{"formula": "YPd2Ge2", "sg": "I4/mmm", "case": "-0.5% uniaxial strain along [100]", "xc": "vdW-DF3-opt1", "calculated band gap [eV]": 0.00}
{"formula": "TlSe-type InGaTe2", "sg": "I4/mcm", "case": "at 2 GPa", "xc": "r2SCAN meta-GGA", "calculated band gap [eV]": 0.00}
{"formula": "Th2NAsO", "sg": "P3m1, #156", "xc": "HISS", "calculated band gap [eV]": 1.76}
{"formula": "IrB", "sg": "P63/mmc, #194", "xc": "WC", "calculated band gap [eV]": 0.00}
{"formula": "PbTiO3", "sg": "P21/m, #11", "xc": "r²SCAN-L", "calculated band gap [eV]": 3.15}
{"formula": "TiRuNiAl", "sg": "F-43m", "case": "on the lattice of TiFeNiAl", "xc": "HSE06 hybrid DFT", "calculated band gap [eV]": 0.00}
{"formula": "CaSn2Te3", "sg": "P-3m1, #164", "xc": "DFT (PBEsol)", "calculated band gap [eV]": 0.49}
{"formula": "Hf3C2N", "sg": "I4/mmm, #139", "xc": "HISS", "calculated band gap [eV]": 0.00}
{"formula": "YSH", "sg": "P63/mmc, #194", "case": "(11-20) biaxial strain, ε = -2%", "xc": "HSE06 hybrid DFT", "calculated band gap [eV]": 2.72}
{"formula": "MgHgZnCdTe4", "sg": "Cm", "case": "-3% biaxial strain in the (010) plane", "xc": "r²SCAN+D4+SOC", "calculated band gap [eV]": 0.85}
{"formula": "Hf2Ti2As", "sg": "P-3m1, #164", "xc": "WC", "calculated band gap [eV]": 0.00}
{"formula": "InAlSb2", "sg": "R3m", "case": "+1.6% uniaxial strain along [11-20], other dimensions held", "xc": "vdW-DF3-opt1", "remark": "doubtful: the gap is so narrow that the bands may be crossed or inverted", "calculated band gap [eV]": 0.07}
{"formula": "LiRuCl6", "sg": "R-3, #148", "xc": "HSE06 hybrid DFT", "remark": "not the ground state", "calculated band gap [eV]": 1.52}
{"formula": "HfZr2S2Se4", "sg": "P3m1, #156", "case": "(0001) biaxial strain, ε = -0.75%", "xc": "GLLB-SC", "calculated band gap [eV]": 0.88}
{"formula": "InGa2TeSSe", "sg": "Cm, #8", "xc": "rev-vdW-DF2", "calculated band gap [eV]": 0.65}
{"formula": "PtNi5", "sg": "P-6m2", "xc": "MS-B86bl", "remark": "doubtful: the cell isn't fully relaxed", "calculated band gap [eV]": 0.00}